DFT results

| compound | space group | case | functional | result | measured |
|---|---|---|---|---|---|
| hexagonal CaO | P6$_3$/mmc | - | r²SCAN+D4 | computed minimum direct energy gap 3.996 eV | CaO (NaCl structure, Fm-3m): smallest direct gap 6.88 eV (2 K, at X) |
| In3AlP2As2 | C2 | - | rVV10 | computed minimum direct energy gap 0.515 eV | - |
| rhombohedral MgCN$_2$ | R$\bar{3}$m | - | DFT (LDA) | computed minimum direct energy gap 4.372 eV | - |
| tetragonal SrCaHf$_2$N$_4$ | P4mm | +1.6% biaxial strain parallel to (001), zero out-of-plane strain | WC | computed minimum direct energy gap 1.500 eV | - |
| monoclinic ScSbSeTe$_2$ | C2/m | - | HSE06+D3(BJ) | computed minimum direct energy gap 1.151 eV; directionally averaged hole effective mass (harmonic mean) 0.261 m₀ | - |
| tetragonal MgCdSeS | I4$_1$md | - | DFT-PBEsol | computed minimum direct energy gap 1.133 eV | - |
| cubic NaBaBi | F$\bar{4}$3m | - | SCAN0 | computed minimum direct energy gap 2.337 eV | - |
| trigonal BaLuO$_6$I | P312 | - | B3LYP | computed minimum direct energy gap 4.389 eV | - |
| rhombohedral KTlPb$_2$Br$_6$ | R3 | - | DFT-r2SCAN | computed minimum direct energy gap 2.907 eV | - |
| monoclinic CsTlIn$_2$I$_4$ | P2/m | ε_[010] = +0.5%, uniaxial | DFT-HSE06 | computed minimum direct energy gap 2.759 eV | - |
| Li2O | Fm-3m | +0.8% biaxial strain in the (110) plane | r²SCANh | computed minimum direct energy gap 6.929 eV | - |
| cubic BaO | F$\bar{4}$3m | - | DFT-HSE06 | computed minimum direct energy gap 4.768 eV | BaO (NaCl type, Fm-3m): smallest direct gap 3.98 eV (single crystal, 2 K, direct gap at X point) |